According to DFT-PBEsol, B2 NiAl (space group Pm-3m) has a density of states within about 0.2 eV of the Fermi energy of 0.411 states/eV per atom, a mean magnitude of the group velocity on the Fermi surface of 7.405 10⁵ m/s, a direction-averaged Drude plasma frequency of 7.269 eV and a ρ0λ averaged over transport directions of 7.242 10⁻¹⁶ Ω m². According to DFT-PBEsol, TaN (tantalum(III) nitride) (space group P-6m2) (on the lattice of VN) has a density of states within about 0.2 eV of the Fermi energy of 0.086 states/eV per atom. According to DFT-PBE, NbTi3Si2Ge2 (space group Pmmm) (at 5 GPa) has a density of states within about 0.2 eV of the Fermi energy of 0.588 states/eV per atom. According to DFT-PBE, Al2Rh (space group P4/mmm) (+2.25% shear strain between [100] and [001]) has a density of states within about 0.2 eV of the Fermi energy of 0.422 states/eV per atom, a mean magnitude of the group velocity on the Fermi surface of 7.172 10⁵ m/s, an E_strain of 1.400 meV per atom and a shear component of the stress tensor of 1.239 GPa. According to SCAN, ZrOs (space group Pm-3m) has a density of states within about 0.2 eV of the Fermi energy of 0.160 states/eV per atom and a mean magnitude of the group velocity on the Fermi surface of 9.740 10⁵ m/s. According to DFT-PBEsol, an atomically thin sheet of VSnSe4 has a density of states within about 0.2 eV of the Fermi energy of 0.451 states/eV per atom. According to DFT-PBE, Pd2Si (space group P-62m) (at 7.5 GPa) has a density of states within about 0.2 eV of the Fermi energy of 0.224 states/eV per atom. At the DFT-PBE level, Ni3Si (trinickel silicide) (space group Pm-3m) (+1.2% biaxial strain in the (111) plane) (remark: doubtful) shows a density of states within about 0.2 eV of the Fermi energy of 0.467 states/eV per atom. At the DFT-PBE level, FeNiTe2 (space group P-3m1) (-1.2% biaxial strain in the (11-20) plane) shows a density of states within about 0.2 eV of the Fermi energy of 0.918 states/eV per atom, a mean magnitude of the group velocity on the Fermi surface of 3.083 10⁵ m/s, an E_strain of 3.052 meV per atom and a half-trace of the in-plane stress tensor (compression negative) of -2.252 GPa. At the PBE+D3(BJ) level, NaCuZnO2 (space group I4mm) (at 7.5 GPa) shows a density of states within about 0.2 eV of the Fermi energy of 0.149 states/eV per atom. At the r2SCAN+rVV10 level, La2AsO2 (space group I4/mmm) shows a density of states within about 0.2 eV of the Fermi energy of 0.220 states/eV per atom. According to DFT-PBE, Mg2Pb (space group Fm-3m) (-1.5% uniaxial strain along [001]) has a density of states within about 0.2 eV of the Fermi energy of 0.101 states/eV per atom, an E_strain of 0.859 meV per atom and an applied uniaxial stress (σ > 0 for tension) of -0.673 GPa.